Relaxed structures from a DFT study of W at the coincidence interface of Ir(111) with TiN(001)

They can include metastable forms and reference structures, such as a clean host or a free molecule. Learned potentials proposed many of the starting structures, and made any amorphous part.

A periodic cell (Ir95N44Ti44W), relaxed in r2SCAN with the first 38 atoms held:
184
Lattice="-2.7187 9.4178 0 -10.8748 0 0 0.2571 1.3973 22.3014" pbc="T T T"
N -5.937 3.401 18.472
N -7.629 5.966 18.516
N -6.96 10.257 18.512
N -11.836 6.86 18.606
N -2.69 9.404 18.612
N -8.371 1.734 18.723
N -9.361 8.602 18.7
Ti -6.284 1.342 18.767
Ti -10.405 1.964 18.813
N -1.811 2.458 18.809
Ti -3.92 2.897 18.772
Ti -7.946 3.894 18.773
N -10.057 4.355 18.791
Ti -1.383 4.905 18.84
N -3.48 5.051 18.765
Ti -5.589 5.459 18.767
Ti -9.641 6.406 18.839
Ti -3.129 7.415 18.84
N -5.197 7.61 18.753
Ti -7.311 8.134 18.844
Ti -11.398 8.884 18.81
Ti -4.929 9.83 18.854
Ir -3.888 4.589 20.838
Ir -7.953 2.192 20.867
Ir -2.466 2.212 20.887
Ir -9.377 4.56 20.905
Ir -5.247 6.966 20.889
Ir -9.305 9.245 20.907
Ir -5.199 2.216 21.119
Ir -6.604 4.586 21.119
Ir -7.972 6.931 21.127
Ir -6.56 9.273 21.144
Ir -10.712 6.916 21.18
Ir -2.5 6.92 21.243
Ir -12.048 9.262 21.243
Ir -3.856 9.263 21.194
Ir -10.679 2.202 21.27
Ir -1.155 4.558 21.277
Ir -8.264 2.35 0.944
Ir -9.612 9.413 0.943
Ir -5.508 2.382 0.979
Ir -2.812 2.359 1.038
Ir -9.612 4.71 1.039
Ir -6.864 4.724 0.994
Ir -4.175 4.73 1.012
Ir -8.245 7.07 1.013
Ir -5.514 7.094 1.042
Ir -6.867 9.461 1.004
Ir -10.933 2.37 1.124
Ir -1.424 4.711 1.14
Ir -10.951 7.092 1.087
Ir -2.784 7.06 1.134
Ir -12.302 9.444 1.106
Ir -4.154 9.424 1.093
Ir -6.879 1.576 3.21
Ir -4.171 1.588 3.216
Ir -8.226 3.928 3.224
Ir -5.532 3.928 3.217
Ir -9.58 6.279 3.245
Ir -6.887 6.291 3.219
Ir -8.246 8.649 3.216
Ir -9.574 1.596 3.282
Ir -1.441 1.577 3.262
Ir -10.927 3.938 3.308
Ir -2.815 3.928 3.26
Ir -12.284 6.291 3.3
Ir -4.18 6.278 3.26
Ir -5.54 8.644 3.253
Ir -2.78 8.643 3.283
Ir -10.93 8.653 3.28
Ir -2.811 0.794 5.433
Ir -2.785 5.501 5.443
Ir -4.156 7.854 5.435
Ir -10.931 0.803 5.474
Ir -8.213 0.798 5.527
Ir -5.554 0.799 5.476
Ir -6.893 3.142 5.48
Ir -4.18 3.144 5.45
Ir -1.43 3.147 5.459
Ir -9.572 3.159 5.527
Ir -10.931 5.518 5.535
Ir -8.245 5.499 5.504
Ir -5.546 5.497 5.456
Ir -12.292 7.872 5.497
Ir -9.595 7.872 5.529
Ir -6.906 7.866 5.455
Ir -2.797 2.355 7.618
Ir -4.15 4.742 7.615
Ir -5.529 7.087 7.61
Ir -2.796 7.065 7.633
Ir -4.158 9.412 7.614
Ir -6.901 9.455 7.621
Ir -10.945 2.372 7.658
Ir -5.538 2.36 7.688
Ir -6.873 4.682 7.698
Ir -1.45 4.697 7.653
Ir -8.236 7.077 7.706
Ir -12.292 9.426 7.701
Ir -8.195 2.347 7.817
Ir -9.573 4.758 7.816
Ir -10.919 7.106 7.805
W -9.59 9.409 7.849
Ir -4.132 1.555 9.842
Ir -1.427 1.567 9.829
Ir -2.786 3.918 9.834
Ir -4.174 6.287 9.821
Ir -5.544 8.622 9.81
Ir -9.65 1.541 9.911
Ir -11.009 3.897 9.867
Ir -5.464 3.942 9.861
Ir -6.842 6.278 9.856
Ir -1.523 6.256 9.872
Ir -8.209 8.618 9.942
Ir -2.864 8.632 9.852
Ir -6.829 1.554 10.127
Ir -11.034 8.634 10.1
Ir -8.239 3.898 10.24
Ir -9.637 6.268 10.266
Ti -1.743 2.669 12.134
Ti -3.437 5.125 12.101
Ti -5.126 7.572 12.123
Ti -6.808 10.107 12.249
N -6.342 1.298 12.321
Ti -8.467 1.717 12.274
Ti -5.847 3.342 12.291
Ti -10.197 4.25 12.288
Ti -7.627 5.987 12.279
Ti -11.927 6.872 12.306
Ti -9.391 8.563 12.283
Ti -2.78 9.547 12.258
N -8.05 3.85 12.368
N -9.751 6.405 12.381
N -11.478 8.956 12.352
N -7.238 8.065 12.5
N -4.804 9.826 12.539
N -10.563 2.199 12.567
N -3.811 3.006 12.558
N -1.377 4.704 12.598
N -5.516 5.539 12.555
N -3.085 7.223 12.573
Ti -6.311 1.264 14.442
N -5.924 3.404 14.431
N -7.651 5.967 14.443
N -9.386 8.553 14.434
N -6.907 10.249 14.432
N -8.41 1.705 14.453
Ti -10.529 2.123 14.539
Ti -3.763 2.944 14.473
Ti -8.061 3.854 14.453
N -10.136 4.288 14.524
Ti -1.358 4.739 14.54
Ti -5.519 5.51 14.473
Ti -9.758 6.414 14.462
N -11.861 6.842 14.476
Ti -3.095 7.305 14.499
N -5.17 7.681 14.542
Ti -7.262 8.108 14.46
Ti -11.498 8.975 14.484
N -2.713 9.413 14.47
Ti -4.803 9.833 14.493
N -1.735 2.55 14.589
N -3.448 5.113 14.592
Ti -5.928 3.376 16.537
N -6.308 1.273 16.573
Ti -8.391 1.694 16.579
N -3.819 2.976 16.635
N -8.037 3.836 16.578
N -5.539 5.552 16.631
Ti -7.662 6.03 16.576
N -9.743 6.425 16.606
Ti -11.827 6.879 16.611
N -7.28 8.112 16.627
Ti -9.372 8.588 16.563
N -11.469 8.988 16.618
Ti -2.727 9.406 16.623
Ti -6.914 10.2 16.577
N -10.508 2.147 16.701
Ti -1.724 2.56 16.746
Ti -10.134 4.255 16.684
N -1.347 4.682 16.722
Ti -3.446 5.132 16.69
N -3.093 7.256 16.681
Ti -5.186 7.667 16.659
N -4.821 9.81 16.671

A periodic cell (Ir95N44Ti44W), relaxed in r2SCAN with the first 38 atoms held:
184
Lattice="-2.7187 9.4178 0 -10.8748 0 0 0.2571 1.3973 22.3014" pbc="T T T"
N -5.937 3.401 18.472
N -7.629 5.966 18.516
N -6.96 10.257 18.512
N -11.836 6.86 18.606
N -2.69 9.404 18.612
N -8.371 1.734 18.723
N -9.361 8.602 18.7
Ti -6.284 1.342 18.767
Ti -10.405 1.964 18.813
N -1.811 2.458 18.809
Ti -3.92 2.897 18.772
Ti -7.946 3.894 18.773
N -10.057 4.355 18.791
Ti -1.383 4.905 18.84
N -3.48 5.051 18.765
Ti -5.589 5.459 18.767
Ti -9.641 6.406 18.839
Ti -3.129 7.415 18.84
N -5.197 7.61 18.753
Ti -7.311 8.134 18.844
Ti -11.398 8.884 18.81
Ti -4.929 9.83 18.854
Ir -3.888 4.589 20.838
Ir -7.953 2.192 20.867
Ir -2.466 2.212 20.887
Ir -9.377 4.56 20.905
Ir -5.247 6.966 20.889
Ir -9.305 9.245 20.907
Ir -5.199 2.216 21.119
Ir -6.604 4.586 21.119
Ir -7.972 6.931 21.127
Ir -6.56 9.273 21.144
Ir -10.712 6.916 21.18
Ir -2.5 6.92 21.243
Ir -12.048 9.262 21.243
Ir -3.856 9.263 21.194
Ir -10.679 2.202 21.27
Ir -1.155 4.558 21.277
Ir -9.611 9.411 0.934
Ir -8.26 2.351 0.951
Ir -5.503 2.382 0.979
Ir -2.807 2.358 1.041
Ir -9.61 4.708 1.039
Ir -6.863 4.724 0.994
Ir -4.173 4.726 1.01
Ir -8.243 7.068 1.011
Ir -5.51 7.094 1.042
Ir -6.863 9.463 1.004
Ir -10.932 2.373 1.123
Ir -1.42 4.706 1.139
Ir -10.947 7.091 1.09
Ir -2.783 7.056 1.137
Ir -12.302 9.449 1.105
Ir -4.154 9.427 1.092
Ir -6.873 1.58 3.207
Ir -4.176 1.58 3.235
Ir -8.22 3.932 3.225
Ir -5.527 3.93 3.216
Ir -6.881 6.29 3.216
Ir -8.237 8.649 3.202
Ir -9.561 1.593 3.293
Ir -1.435 1.577 3.266
Ir -10.917 3.937 3.31
Ir -2.813 3.923 3.26
Ir -12.284 6.29 3.29
Ir -9.573 6.296 3.265
Ir -4.173 6.281 3.253
Ir -5.534 8.644 3.254
Ir -2.777 8.647 3.278
Ir -10.928 8.651 3.269
Ir -2.797 0.794 5.436
Ir -4.17 3.149 5.45
Ir -5.524 5.509 5.431
Ir -2.782 5.501 5.437
Ir -4.146 7.852 5.431
Ir -10.926 0.805 5.474
Ir -8.213 0.782 5.495
Ir -5.54 0.802 5.468
Ir -6.887 3.147 5.487
Ir -9.562 3.156 5.524
Ir -1.421 3.155 5.461
Ir -10.937 5.521 5.499
Ir -8.235 5.49 5.505
Ir -12.286 7.865 5.499
Ir -9.586 7.856 5.509
Ir -6.896 7.86 5.457
Ir -2.787 2.363 7.625
Ir -4.155 4.728 7.614
Ir -5.523 7.081 7.617
Ir -2.791 7.061 7.632
Ir -6.886 9.449 7.628
Ir -4.143 9.414 7.617
Ir -10.942 2.368 7.66
Ir -5.507 2.374 7.671
Ir -6.894 4.69 7.729
Ir -1.409 4.723 7.652
Ir -8.229 7.066 7.694
Ir -12.293 9.437 7.704
Ir -10.933 7.083 7.789
Ir -9.588 9.417 7.781
Ir -8.185 2.368 7.854
Ir -9.546 4.731 7.861
Ir -4.132 1.554 9.834
Ir -1.418 1.567 9.837
Ir -5.453 3.932 9.844
Ir -2.765 3.925 9.841
Ir -4.161 6.282 9.818
Ir -5.535 8.648 9.822
Ir -9.623 1.564 9.91
Ir -10.994 3.881 9.886
Ir -12.377 6.26 9.867
Ir -6.858 6.289 9.858
Ir -8.203 8.608 9.913
Ir -2.855 8.62 9.855
W -8.164 3.921 10.105
Ir -6.828 1.565 10.219
Ir -11.03 8.655 10.165
Ir -9.6 6.228 10.296
Ti -1.761 2.66 12.135
Ti -3.441 5.124 12.108
Ti -5.128 7.572 12.114
N -6.329 1.283 12.328
Ti -8.482 1.714 12.309
Ti -5.84 3.339 12.29
N -8.089 3.858 12.258
Ti -10.237 4.259 12.334
Ti -7.627 6.023 12.334
Ti -11.942 6.896 12.291
Ti -9.371 8.555 12.26
N -11.48 8.959 12.327
Ti -2.807 9.55 12.263
Ti -6.813 10.092 12.253
N -9.763 6.423 12.391
N -7.234 8.058 12.513
N -4.811 9.824 12.545
N -10.583 2.191 12.582
N -3.822 3.006 12.556
N -1.394 4.705 12.601
N -5.513 5.544 12.561
N -3.088 7.228 12.574
Ti -6.309 1.265 14.433
N -8.415 1.707 14.45
N -5.934 3.404 14.423
Ti -8.062 3.854 14.435
N -7.656 5.964 14.447
N -9.391 8.555 14.437
N -6.913 10.248 14.437
Ti -10.546 2.119 14.542
Ti -3.773 2.945 14.479
N -10.145 4.289 14.521
Ti -1.365 4.744 14.546
Ti -5.515 5.513 14.474
Ti -9.771 6.421 14.459
N -11.867 6.846 14.478
Ti -3.102 7.307 14.504
Ti -7.27 8.105 14.481
Ti -11.497 8.973 14.485
N -2.719 9.413 14.472
Ti -4.811 9.832 14.503
N -1.743 2.548 14.594
N -3.455 5.115 14.594
N -5.173 7.679 14.552
Ti -5.942 3.385 16.535
N -6.311 1.272 16.565
Ti -8.394 1.708 16.568
N -3.821 2.977 16.636
N -8.04 3.836 16.585
N -5.543 5.548 16.631
Ti -7.667 6.009 16.568
N -9.748 6.426 16.603
Ti -11.832 6.878 16.615
N -7.282 8.113 16.635
Ti -9.376 8.585 16.571
N -11.471 8.988 16.613
Ti -2.727 9.405 16.623
Ti -6.917 10.203 16.579
N -10.51 2.148 16.701
Ti -1.726 2.563 16.748
Ti -10.128 4.255 16.673
N -1.353 4.683 16.723
Ti -3.449 5.129 16.692
N -3.094 7.257 16.682
Ti -5.191 7.668 16.664
N -4.824 9.81 16.674

A periodic cell (Ir95N44Ti44W), relaxed in r2SCAN with the first 38 atoms held:
184
Lattice="-2.7187 9.4178 0 -10.8748 0 0 0.2571 1.3973 22.3014" pbc="T T T"
N -5.937 3.401 18.472
N -7.629 5.966 18.516
N -6.96 10.257 18.512
N -11.836 6.86 18.606
N -2.69 9.404 18.612
N -8.371 1.734 18.723
N -9.361 8.602 18.7
Ti -6.284 1.342 18.767
Ti -10.405 1.964 18.813
N -1.811 2.458 18.809
Ti -3.92 2.897 18.772
Ti -7.946 3.894 18.773
N -10.057 4.355 18.791
Ti -1.383 4.905 18.84
N -3.48 5.051 18.765
Ti -5.589 5.459 18.767
Ti -9.641 6.406 18.839
Ti -3.129 7.415 18.84
N -5.197 7.61 18.753
Ti -7.311 8.134 18.844
Ti -11.398 8.884 18.81
Ti -4.929 9.83 18.854
Ir -3.888 4.589 20.838
Ir -7.953 2.192 20.867
Ir -2.466 2.212 20.887
Ir -9.377 4.56 20.905
Ir -5.247 6.966 20.889
Ir -9.305 9.245 20.907
Ir -5.199 2.216 21.119
Ir -6.604 4.586 21.119
Ir -7.972 6.931 21.127
Ir -6.56 9.273 21.144
Ir -10.712 6.916 21.18
Ir -2.5 6.92 21.243
Ir -12.048 9.262 21.243
Ir -3.856 9.263 21.194
Ir -10.679 2.202 21.27
Ir -1.155 4.558 21.277
Ir -8.271 2.357 0.948
Ir -9.622 9.417 0.931
Ir -5.513 2.386 0.981
Ir -2.817 2.366 1.037
Ir -9.619 4.715 1.038
Ir -6.871 4.729 0.993
Ir -4.181 4.734 1.008
Ir -8.255 7.074 1.012
Ir -5.52 7.098 1.04
Ir -6.873 9.468 1.005
Ir -10.944 2.382 1.125
Ir -1.431 4.714 1.14
Ir -10.957 7.094 1.091
Ir -2.789 7.063 1.133
Ir -4.164 9.43 1.097
Ir -12.309 9.452 1.111
Ir -6.887 1.589 3.203
Ir -4.193 1.592 3.236
Ir -8.236 3.942 3.22
Ir -5.541 3.941 3.213
Ir -6.896 6.299 3.216
Ir -8.255 8.659 3.202
Ir -5.548 8.656 3.247
Ir -9.576 1.596 3.288
Ir -1.451 1.59 3.262
Ir -2.827 3.935 3.261
Ir -10.933 3.953 3.31
Ir -12.298 6.296 3.299
Ir -9.59 6.306 3.27
Ir -4.193 6.287 3.258
Ir -10.942 8.663 3.279
Ir -2.796 8.653 3.272
Ir -2.815 0.808 5.429
Ir -4.188 3.163 5.449
Ir -2.802 5.517 5.445
Ir -6.908 7.886 5.434
Ir -4.169 7.865 5.428
Ir -8.236 0.808 5.525
Ir -5.557 0.815 5.468
Ir -0.076 0.814 5.471
Ir -9.586 3.154 5.495
Ir -6.907 3.161 5.482
Ir -1.441 3.17 5.461
Ir -10.945 5.53 5.529
Ir -8.262 5.514 5.505
Ir -5.56 5.516 5.452
Ir -12.322 7.891 5.476
Ir -9.608 7.868 5.516
Ir -2.804 2.374 7.62
Ir -4.175 4.745 7.618
Ir -5.557 7.106 7.615
Ir -2.802 7.09 7.632
Ir -4.177 9.425 7.613
Ir -6.907 9.464 7.627
Ir -10.956 2.398 7.654
Ir -5.545 2.394 7.684
Ir -6.891 4.733 7.683
Ir -1.458 4.732 7.653
Ir -12.321 9.447 7.716
Ir -9.602 9.449 7.748
Ir -8.223 2.381 7.815
Ir -10.945 7.106 7.842
Ir -8.281 7.063 7.752
Ir -9.571 4.749 7.852
Ir -4.146 1.599 9.842
Ir -1.449 1.579 9.832
Ir -2.807 3.941 9.835
Ir -4.19 6.3 9.829
Ir -5.568 8.648 9.813
Ir -9.659 1.589 9.907
Ir -11.027 3.929 9.882
Ir -5.504 3.955 9.853
Ir -6.873 6.308 9.871
Ir -1.538 6.261 9.868
Ir -8.263 8.652 9.896
Ir -2.883 8.651 9.851
W -9.637 6.328 10.103
Ir -6.834 1.55 10.169
Ir -11.06 8.628 10.226
Ir -8.295 3.953 10.282
Ti -1.746 2.661 12.135
Ti -3.437 5.125 12.114
Ti -5.121 7.578 12.114
Ti -6.799 10.091 12.235
N -6.32 1.271 12.313
Ti -8.46 1.71 12.274
Ti -5.834 3.309 12.273
Ti -10.192 4.221 12.336
Ti -7.571 5.949 12.325
N -9.722 6.37 12.26
Ti -11.919 6.857 12.315
Ti -9.352 8.563 12.297
N -11.468 8.959 12.344
Ti -2.791 9.544 12.274
N -8.028 3.827 12.384
N -7.201 8.056 12.537
N -4.794 9.815 12.544
N -10.559 2.182 12.558
N -3.808 2.996 12.559
N -1.38 4.693 12.606
N -5.504 5.53 12.561
N -3.078 7.218 12.574
Ti -6.299 1.252 14.447
N -5.916 3.391 14.434
N -7.641 5.958 14.447
Ti -9.746 6.416 14.446
N -9.376 8.536 14.435
N -6.9 10.242 14.438
N -8.403 1.696 14.451
Ti -10.52 2.116 14.546
Ti -3.76 2.941 14.476
Ti -8.047 3.836 14.451
N -10.129 4.278 14.522
Ti -1.363 4.724 14.542
Ti -5.512 5.503 14.487
N -11.852 6.837 14.468
Ti -3.081 7.299 14.501
Ti -7.25 8.095 14.465
Ti -11.493 8.966 14.472
N -2.706 9.405 14.471
Ti -4.803 9.83 14.503
N -1.731 2.545 14.59
N -3.44 5.104 14.594
N -5.161 7.675 14.558
Ti -5.922 3.371 16.541
N -6.305 1.268 16.574
Ti -8.39 1.691 16.581
N -3.817 2.972 16.636
N -8.032 3.831 16.577
N -5.532 5.546 16.635
Ti -7.67 6.016 16.57
N -9.742 6.417 16.615
Ti -11.809 6.868 16.604
N -7.277 8.108 16.633
Ti -9.368 8.577 16.557
N -11.464 8.984 16.607
Ti -2.725 9.402 16.622
Ti -6.913 10.197 16.581
N -10.505 2.141 16.7
Ti -1.718 2.555 16.747
Ti -10.129 4.262 16.673
N -1.341 4.682 16.72
Ti -3.445 5.134 16.694
N -3.091 7.252 16.683
Ti -5.181 7.664 16.664
N -4.818 9.807 16.673

A periodic cell (Ir95N44Ti44W), relaxed in r2SCAN with the first 38 atoms held:
184
Lattice="-2.7187 9.4178 0 -10.8748 0 0 0.2571 1.3973 22.3014" pbc="T T T"
N -5.937 3.401 18.472
N -7.629 5.966 18.516
N -6.96 10.257 18.512
N -11.836 6.86 18.606
N -2.69 9.404 18.612
N -8.371 1.734 18.723
N -9.361 8.602 18.7
Ti -6.284 1.342 18.767
Ti -10.405 1.964 18.813
N -1.811 2.458 18.809
Ti -3.92 2.897 18.772
Ti -7.946 3.894 18.773
N -10.057 4.355 18.791
Ti -1.383 4.905 18.84
N -3.48 5.051 18.765
Ti -5.589 5.459 18.767
Ti -9.641 6.406 18.839
Ti -3.129 7.415 18.84
N -5.197 7.61 18.753
Ti -7.311 8.134 18.844
Ti -11.398 8.884 18.81
Ti -4.929 9.83 18.854
Ir -3.888 4.589 20.838
Ir -7.953 2.192 20.867
Ir -2.466 2.212 20.887
Ir -9.377 4.56 20.905
Ir -5.247 6.966 20.889
Ir -9.305 9.245 20.907
Ir -5.199 2.216 21.119
Ir -6.604 4.586 21.119
Ir -7.972 6.931 21.127
Ir -6.56 9.273 21.144
Ir -10.712 6.916 21.18
Ir -2.5 6.92 21.243
Ir -12.048 9.262 21.243
Ir -3.856 9.263 21.194
Ir -10.679 2.202 21.27
Ir -1.155 4.558 21.277
Ir -9.62 9.416 0.934
Ir -8.268 2.356 0.955
Ir -5.512 2.384 0.98
Ir -2.815 2.362 1.041
Ir -9.616 4.711 1.034
Ir -6.871 4.729 0.993
Ir -4.182 4.734 1.007
Ir -8.251 7.074 1.014
Ir -5.519 7.101 1.043
Ir -6.874 9.466 1.008
Ir -10.941 2.374 1.125
Ir -1.426 4.711 1.137
Ir -10.955 7.094 1.086
Ir -2.791 7.065 1.131
Ir -4.162 9.432 1.093
Ir -12.309 9.451 1.106
Ir -6.889 1.586 3.213
Ir -4.191 1.589 3.236
Ir -8.234 3.936 3.223
Ir -5.532 3.944 3.198
Ir -6.894 6.295 3.218
Ir -8.253 8.658 3.21
Ir -9.571 1.599 3.3
Ir -1.446 1.585 3.267
Ir -2.824 3.933 3.257
Ir -10.941 3.955 3.293
Ir -12.299 6.299 3.296
Ir -9.589 6.299 3.265
Ir -4.186 6.288 3.258
Ir -10.941 8.646 3.26
Ir -5.546 8.65 3.253
Ir -2.788 8.653 3.281
Ir -2.815 0.806 5.434
Ir -4.192 3.159 5.449
Ir -2.799 5.503 5.441
Ir -4.161 7.861 5.433
Ir -8.236 0.821 5.537
Ir -5.557 0.818 5.465
Ir -0.074 0.815 5.47
Ir -9.577 3.164 5.528
Ir -6.909 3.154 5.486
Ir -1.437 3.165 5.459
Ir -10.941 5.526 5.529
Ir -8.255 5.507 5.494
Ir -5.557 5.51 5.454
Ir -12.302 7.881 5.507
Ir -9.607 7.873 5.52
Ir -6.919 7.872 5.462
Ir -2.805 2.369 7.619
Ir -4.173 4.734 7.61
Ir -5.532 7.122 7.611
Ir -2.824 7.062 7.635
Ir -4.168 9.426 7.614
Ir -6.905 9.468 7.622
Ir -10.953 2.377 7.651
Ir -5.553 2.396 7.674
Ir -6.915 4.711 7.707
Ir -1.446 4.734 7.65
Ir -8.244 7.048 7.717
Ir -12.313 9.456 7.716
Ir -9.572 4.719 7.805
Ir -10.962 7.125 7.803
Ir -9.616 9.459 7.768
W -8.227 2.367 7.857
Ir -4.154 1.575 9.835
Ir -1.456 1.585 9.826
Ir -2.797 3.938 9.826
Ir -4.191 6.296 9.821
Ir -5.567 8.651 9.813
Ir -9.654 1.581 9.93
Ir -11.031 3.908 9.877
Ir -5.482 3.956 9.862
Ir -6.852 6.31 9.87
Ir -1.534 6.276 9.864
Ir -8.231 8.647 9.897
Ir -2.888 8.647 9.86
Ir -6.841 1.55 10.091
Ir -8.246 3.939 10.166
Ir -9.643 6.298 10.238
Ir -11.059 8.65 10.196
Ti -1.735 2.663 12.131
Ti -3.434 5.125 12.103
Ti -5.129 7.572 12.113
Ti -8.434 1.707 12.289
Ti -5.843 3.317 12.274
Ti -10.173 4.236 12.269
Ti -7.611 5.975 12.294
Ti -11.903 6.858 12.299
Ti -9.353 8.56 12.274
N -11.46 8.948 12.339
Ti -2.794 9.52 12.291
Ti -6.816 10.098 12.255
N -6.307 1.271 12.356
N -8.042 3.837 12.356
N -9.738 6.39 12.37
N -10.545 2.167 12.543
N -7.224 8.052 12.525
N -4.795 9.812 12.543
N -3.802 2.996 12.555
N -1.372 4.701 12.595
N -5.506 5.536 12.559
N -3.079 7.219 12.573
N -8.401 1.698 14.448
N -5.918 3.396 14.431
N -7.643 5.956 14.444
N -9.378 8.541 14.44
N -6.898 10.243 14.439
Ti -6.301 1.266 14.451
Ti -10.518 2.12 14.533
Ti -3.756 2.944 14.47
Ti -8.055 3.843 14.461
N -10.128 4.276 14.517
Ti -1.349 4.727 14.531
Ti -5.515 5.5 14.472
Ti -9.753 6.4 14.462
N -11.853 6.834 14.473
Ti -3.087 7.296 14.497
Ti -7.257 8.096 14.47
Ti -11.484 8.962 14.478
N -2.705 9.403 14.469
Ti -4.803 9.829 14.499
N -1.726 2.545 14.583
N -3.441 5.106 14.592
N -5.164 7.674 14.554
Ti -5.922 3.375 16.54
N -6.304 1.268 16.58
Ti -8.389 1.693 16.575
N -3.815 2.974 16.635
N -8.034 3.833 16.583
N -5.535 5.547 16.633
Ti -7.662 6.019 16.575
N -9.741 6.42 16.606
Ti -11.82 6.871 16.611
N -7.277 8.108 16.633
Ti -9.37 8.584 16.567
N -11.465 8.983 16.612
Ti -2.721 9.406 16.619
Ti -6.912 10.2 16.579
N -10.505 2.142 16.697
Ti -1.719 2.558 16.744
Ti -10.13 4.249 16.682
N -1.342 4.679 16.72
Ti -3.443 5.128 16.69
N -3.089 7.252 16.682
Ti -5.181 7.662 16.661
N -4.817 9.808 16.671

A periodic cell (Ir95N44Ti44W), relaxed in r2SCAN with the first 38 atoms held:
184
Lattice="-2.7187 9.4178 0 -10.8748 0 0 0.2571 1.3973 22.3014" pbc="T T T"
N -5.937 3.401 18.472
N -7.629 5.966 18.516
N -6.96 10.257 18.512
N -11.836 6.86 18.606
N -2.69 9.404 18.612
N -8.371 1.734 18.723
N -9.361 8.602 18.7
Ti -6.284 1.342 18.767
Ti -10.405 1.964 18.813
N -1.811 2.458 18.809
Ti -3.92 2.897 18.772
Ti -7.946 3.894 18.773
N -10.057 4.355 18.791
Ti -1.383 4.905 18.84
N -3.48 5.051 18.765
Ti -5.589 5.459 18.767
Ti -9.641 6.406 18.839
Ti -3.129 7.415 18.84
N -5.197 7.61 18.753
Ti -7.311 8.134 18.844
Ti -11.398 8.884 18.81
Ti -4.929 9.83 18.854
Ir -3.888 4.589 20.838
Ir -7.953 2.192 20.867
Ir -2.466 2.212 20.887
Ir -9.377 4.56 20.905
Ir -5.247 6.966 20.889
Ir -9.305 9.245 20.907
Ir -5.199 2.216 21.119
Ir -6.604 4.586 21.119
Ir -7.972 6.931 21.127
Ir -6.56 9.273 21.144
Ir -10.712 6.916 21.18
Ir -2.5 6.92 21.243
Ir -12.048 9.262 21.243
Ir -3.856 9.263 21.194
Ir -10.679 2.202 21.27
Ir -1.155 4.558 21.277
Ir -8.272 2.352 0.946
Ir -9.624 9.411 0.932
Ir -5.513 2.383 0.982
Ir -2.817 2.359 1.042
Ir -9.62 4.712 1.04
Ir -6.873 4.725 0.996
Ir -4.184 4.729 1.009
Ir -8.256 7.071 1.014
Ir -5.52 7.096 1.042
Ir -6.876 9.461 1.007
Ir -10.939 2.374 1.125
Ir -1.432 4.71 1.143
Ir -10.958 7.092 1.091
Ir -2.792 7.061 1.132
Ir -12.311 9.446 1.114
Ir -4.163 9.424 1.09
Ir -6.882 1.587 3.185
Ir -4.192 1.58 3.236
Ir -1.464 1.587 3.244
Ir -8.238 3.93 3.224
Ir -5.543 3.933 3.218
Ir -6.895 6.291 3.214
Ir -8.259 8.651 3.209
Ir -9.575 1.587 3.305
Ir -10.933 3.935 3.314
Ir -2.828 3.927 3.263
Ir -12.301 6.276 3.285
Ir -9.594 6.301 3.27
Ir -4.189 6.284 3.259
Ir -5.546 8.648 3.255
Ir -2.791 8.648 3.285
Ir -10.949 8.659 3.285
Ir -2.809 0.795 5.436
Ir -4.189 3.14 5.447
Ir -5.552 5.504 5.449
Ir -2.801 5.505 5.446
Ir -4.169 7.853 5.434
Ir -10.937 0.798 5.492
Ir -5.567 0.805 5.465
Ir -6.909 3.146 5.481
Ir -9.589 3.161 5.524
Ir -1.444 3.155 5.465
Ir -10.948 5.516 5.535
Ir -8.26 5.502 5.501
Ir -12.305 7.879 5.513
Ir -9.61 7.865 5.513
Ir -6.922 7.869 5.458
Ir -8.25 0.796 5.553
Ir -2.807 2.36 7.622
Ir -4.186 4.704 7.614
Ir -5.546 7.09 7.611
Ir -2.81 7.081 7.634
Ir -4.159 9.408 7.613
Ir -6.904 9.455 7.621
Ir -10.956 2.358 7.662
Ir -5.549 2.376 7.679
Ir -6.887 4.738 7.686
Ir -1.465 4.745 7.656
Ir -8.267 7.064 7.717
Ir -8.234 2.362 7.832
Ir -9.567 4.71 7.813
Ir -10.975 7.106 7.801
W -12.318 9.443 7.783
Ir -9.627 9.433 7.795
Ir -4.155 1.556 9.823
Ir -1.457 1.57 9.839
Ir -5.501 3.938 9.849
Ir -2.803 3.932 9.83
Ir -4.202 6.28 9.817
Ir -5.569 8.622 9.817
Ir -9.685 1.553 9.948
Ir -11.037 3.909 9.868
Ir -6.868 6.294 9.864
Ir -1.55 6.263 9.885
Ir -8.225 8.635 9.914
Ir -2.879 8.63 9.868
Ir -11.049 8.638 10.133
Ir -6.836 1.545 10.194
Ir -8.266 3.901 10.239
Ir -9.652 6.279 10.239
Ti -1.738 2.677 12.135
Ti -3.43 5.132 12.104
Ti -5.137 7.567 12.129
N -6.321 1.283 12.322
Ti -8.447 1.714 12.303
Ti -5.847 3.337 12.278
Ti -10.188 4.253 12.29
Ti -7.623 5.977 12.285
Ti -11.912 6.876 12.296
Ti -9.354 8.556 12.287
N -11.45 8.942 12.333
Ti -2.786 9.55 12.314
Ti -6.799 10.099 12.25
N -8.043 3.849 12.37
N -9.743 6.401 12.371
N -10.541 2.191 12.54
N -7.224 8.055 12.52
N -4.795 9.826 12.536
N -3.806 3.004 12.552
N -1.373 4.705 12.597
N -5.511 5.533 12.557
N -3.088 7.235 12.567
Ti -6.297 1.266 14.441
N -5.918 3.401 14.431
N -7.647 5.962 14.446
N -9.377 8.547 14.436
N -6.903 10.248 14.433
N -8.402 1.702 14.451
Ti -10.527 2.125 14.54
Ti -3.759 2.948 14.469
Ti -8.056 3.854 14.457
N -10.131 4.285 14.52
Ti -1.355 4.739 14.537
Ti -5.513 5.506 14.474
Ti -9.757 6.411 14.467
N -11.857 6.842 14.473
Ti -3.09 7.304 14.495
N -5.165 7.679 14.549
Ti -7.261 8.104 14.468
Ti -11.487 8.965 14.481
N -2.707 9.412 14.468
Ti -4.802 9.834 14.501
N -1.728 2.551 14.582
N -3.444 5.114 14.587
Ti -5.922 3.377 16.539
N -6.304 1.272 16.571
Ti -8.39 1.693 16.574
N -3.817 2.976 16.633
N -8.034 3.835 16.579
N -5.536 5.55 16.631
Ti -7.66 6.026 16.577
N -9.742 6.424 16.607
Ti -11.823 6.877 16.611
N -7.276 8.111 16.632
Ti -9.371 8.587 16.564
N -11.464 8.986 16.615
Ti -2.724 9.408 16.613
Ti -6.907 10.201 16.577
N -10.505 2.147 16.697
Ti -1.721 2.561 16.743
Ti -10.131 4.253 16.68
N -1.345 4.682 16.72
Ti -3.443 5.131 16.691
N -3.09 7.255 16.681
Ti -5.182 7.665 16.659
N -4.819 9.811 16.671
